1. a single Ir adatom on Cu(110) under 3% of biaxial compression: transition-state theory on RPBE with r2SCAN+rVV10's prefactor (remark: not checked against measurements; the adatom is metastable, as it's lower once it enters or rearranges the surface; the adatom is partly embedded, or the surface buckles under it; the prefactor is assumed, and may be tenfold off; only a scale, as the barrier is under 3 kT) Γex per path for adatom exchange with a surface atom at 25 °C 1.5e+12 s⁻¹, Γex per path for adatom exchange with a surface atom at 100 °C 1.9e+12 s⁻¹, Γex per path for adatom exchange with a surface atom at 250 °C 2.5e+12 s⁻¹, Γex per path for adatom exchange with a surface atom at 400 °C 2.9e+12 s⁻¹
2. a single Mo adatom on W(110) with Sn in a quarter of its top layer: transition-state theory on RPBE with r2SCAN+rVV10's prefactor (remark: not checked against measurements; the added element's arrangement is assumed; the prefactor is assumed, and may be tenfold off) Γex per path for adatom exchange with a surface atom at 25 °C 3.2e-19 s⁻¹, Γex per path for adatom exchange with a surface atom at 100 °C 5.6e-13 s⁻¹, Γex per path for adatom exchange with a surface atom at 250 °C 7.5e-06 s⁻¹, Γex per path for adatom exchange with a surface atom at 400 °C 0.067 s⁻¹